Calculated properties

PBEsol predicts that Al_Zn (site 1 of 3) in orthorhombic MgLa2Pt3Zn4 in C222 (1 in 12) has an average DOS within approximately ±0.4 eV of the Fermi level of 0.539 states/eV per atom.